Computed values

Ba7Cu8PtSi16O48 [P1, #1] was studied in HSE06, where its high-frequency dielectric constant ε_∞ equals 2.90.

La2WO6 [C2/c, #15] was studied in r²SCAN, where its high-frequency dielectric constant ε_∞ equals 4.24, its lowest zone-centre optical mode frequency equals 73 cm-1 and its highest zone-centre phonon wavenumber with the longitudinal-optical (LO) correction equals 883 cm-1.

SrTa2O6 [Pnma] was studied in r²SCAN, where its high-frequency dielectric constant ε_∞ equals 4.47, its lowest zone-centre optical mode frequency equals 44 cm-1 and its highest zone-centre phonon wavenumber with the longitudinal-optical (LO) correction equals 910 cm-1.

Within HSE06, on the structure from r2SCAN, GdBO3 [Pnma, #62] is found to have a high-frequency dielectric constant ε_∞ of 3.46.

In2Te2Se [Cc, #9] was studied in r²SCAN, where its high-frequency dielectric constant ε_∞ equals 8.08.

Tl11CuPa4F32 [Cm, #8] was studied in PBE0, where its high-frequency dielectric constant ε_∞ equals 2.71, its lowest zone-centre optical mode frequency equals 4 cm-1 and its highest zone-centre phonon wavenumber with the longitudinal-optical (LO) correction equals 556 cm-1.

Within r²SCAN, ScGaO3 [P6_3cm, #185] is found to have a high-frequency dielectric constant ε_∞ of 4.17, a lowest zone-centre optical mode frequency of 115 cm-1 and a highest zone-centre phonon wavenumber with the longitudinal-optical (LO) correction of 734 cm-1.

Within r²SCAN, CaYAlTiO6 [Pc, #7] is found to have a high-frequency dielectric constant ε_∞ of 4.50, a lowest zone-centre optical mode frequency of 129 cm-1 and a highest zone-centre phonon wavenumber with the longitudinal-optical (LO) correction of 783 cm-1.

Within HSE06, Ba3Sc2O5F2 [I4/mmm, #139] is found to have a high-frequency dielectric constant ε_∞ of 3.42, a lowest zone-centre optical mode frequency of 63 cm-1 and a highest zone-centre phonon wavenumber with the longitudinal-optical (LO) correction of 752 cm-1.

SnWO4 [C2/c, #15] was studied in r²SCAN, where its high-frequency dielectric constant ε_∞ equals 4.97, its lowest zone-centre optical mode frequency equals -66 cm-1 and its highest zone-centre phonon wavenumber with the longitudinal-optical (LO) correction equals 949 cm-1.

Sr5LaAlHf3Ge2O18 [P21/m] was studied in r²SCAN, where its high-frequency dielectric constant ε_∞ equals 4.07, its lowest zone-centre optical mode frequency equals -63 cm-1 and its highest zone-centre phonon wavenumber with the longitudinal-optical (LO) correction equals 833 cm-1.

Within HSE06, ZnInAlO4 [Cmcm] is found to have a high-frequency dielectric constant ε_∞ of 3.50, a lowest zone-centre optical mode frequency of 83 cm-1 and a highest zone-centre phonon wavenumber with the longitudinal-optical (LO) correction of 868 cm-1.